polar orthorhombic hafnium oxide (Pca2_1), Ta(Hf) by HSE06 (remark: further charges may be stable) -> zero phonon line (hole capture at charge 0) 4.57 eV, relaxation energy (hole capture at charge 0) 0.94 eV, mean phonon energy (hole capture at charge 0) 77 meV, lower bound on the Huang Rhys factor (hole capture at charge 0) 12.3, classical barrier to nonradiative capture (hole capture at charge 0) 3.48 eV, emission peak if radiative (hole capture at charge 0) 3.63 eV
hexagonal Sr3Ta6Si4O26 (P-62m), Si(Ta) by r²SCAN with HSE06 band edges (remark: further charges may be stable) -> zero phonon line (electron capture at charge 0) 3.10 eV, relaxation energy (electron capture at charge 0) 1.65 eV, mean phonon energy (electron capture at charge 0) 61 meV, lower bound on the Huang Rhys factor (electron capture at charge 0) 27.1, classical barrier to nonradiative capture (electron capture at charge 0) 0.32 eV, emission peak if radiative (electron capture at charge 0) 1.45 eV